Calculations on a FeSi-type chromium monogermanide(210) slab with DFT (PBEsol) yield a surface energy σ of 1.90 J m-2. Calculations on the (21-31) surface of ScAgSn in P-62m with r2SCAN meta-GGA yield a surface energy σ of 1.17 J m-2.